First-principles data

## SiOCH model surface of methylated a-SiO2 (2.8 Si-CH3/nm², 1.4 OH/nm²), reaction O-H* + Ru(cymene)(chd) → O-Ru(cymene)(chd·H)* (Ru(cymene)(chd) = (1,3-cyclohexadiene)(p-cymene)ruthenium) at a full inhibitor layer of acetic acid (bound by AcOH + OH* → C2H3O2* + H2O; 0.7 per nm²), surface cell area 1.45 nm², p = 10 Pa
transition-state theory on HSE06-D3(BJ)//r²SCAN+rVV10 results
remark: not checked against measurements; from a constrained structure, not a true saddle; one patch of a glass that a learned potential made; the product can fall back, so it assumes a further step that takes 1 s; the slab may have a lower form; with estimated vibrations
log10 of the net rate per site in s⁻¹, ignoring competing reactions (150 °C): -18.7
log10 of the net rate per site in s⁻¹, ignoring competing reactions (250 °C): -16.0
log10 of the net rate per site in s⁻¹, ignoring competing reactions (350 °C): -15.8